Computed values

rev-vdW-DF2 gives surface-bound CHC on the (10-11) facet of ruthenium (supercell area of 0.93 nm²) a WF at 4.3 per nm² of 4.40 eV, a q_Bader per adsorbate (average, 4.3 nm⁻²) of -0.73 e, a WF at 5.4 per nm² of 4.32 eV, a q_Bader per adsorbate (average, 5.4 nm⁻²) of -0.68 e, a WF at 6.5 per nm² of 4.09 eV and a q_Bader per adsorbate (average, 6.5 nm⁻²) of -0.62 e.
RPBE on rescaled r2SCAN geometries predicts that a freestanding 0.43 nm (001) film of titanium disilicide (Fddd, orthorhombic) (slab of 2 atomic planes, indexed with a shortest and c longest) (remark: this method missed its lab check on elements' work functions) has a Φ of 3.80 eV.
rev-vdW-DF2 gives CO overlayer on TiN(100) with both N and Ti exposed (supercell area of 1.07 nm²) (remark: the surface itself rearranges; a forced packing, past saturation) a WF at 14.9 per nm² of 5.78 eV and a q_Bader per adsorbate (average, 14.9 nm⁻²) of -0.19 e.
rev-vdW-DF2 gives an adlayer of MoCp on Mo(110) (1.75 nm² cell) (remark: at best metastable in rev-vdW-DF2; a forced packing, past saturation) a WF at 4.6 per nm² of 3.60 eV and a q_Bader per adsorbate (average, 4.6 nm⁻²) of -0.31 e.
rev-vdW-DF2 gives Al(CH3) overlayer on IrAl(110) with both Al and Ir exposed (supercell area of 1.02 nm²) a WF at 1.0 per nm² of 4.87 eV, a q_Bader per adsorbate (average, 1.0 nm⁻²) of 1.24 e, a WF at 2.9 per nm² of 4.42 eV, a q_Bader per adsorbate (average, 2.9 nm⁻²) of 1.23 e, a WF at 3.9 per nm² of 4.35 eV and a q_Bader per adsorbate (average, 3.9 nm⁻²) of 1.21 e.
PBEsol on rescaled r2SCAN geometries predicts that a freestanding 1.76 nm (111) film of elemental rhodium (Fm-3m, cubic) (8 layers of atoms, upper face decorated with ordered hydrogen adatoms at an areal density of 8 nm⁻²) (remark: this method missed its lab check on elements' work functions) has an electron work function W, mean of the top and bottom sides of 5.30 eV.
r2SCAN+rVV10 predicts that Pt(111) slab, initially bare, with O surface coverage of 22.5 atoms per square nanometre (0.80 nm² supercell) (remark: a rebuilt layer, which a real surface needn't reach; r2SCAN+rVV10's magnetism here may be an artefact; this method missed its lab check on level shifts) has a WF of 6.23 eV and a work function change relative to the unmodified surface of 0.43 eV.
rev-vdW-DF2 gives the CO adlayer on the Al-terminated Al3Ta(110) surface (supercell area of 1.4 nm²) a WF at 0.7 per nm² of 4.21 eV, a q_Bader per adsorbate (average, 0.7 nm⁻²) of -0.73 e, a WF at 2.2 per nm² of 4.60 eV, a q_Bader per adsorbate (average, 2.2 nm⁻²) of -0.74 e, a WF at 4.3 per nm² of 5.21 eV and a q_Bader per adsorbate (average, 4.3 nm⁻²) of -0.82 e.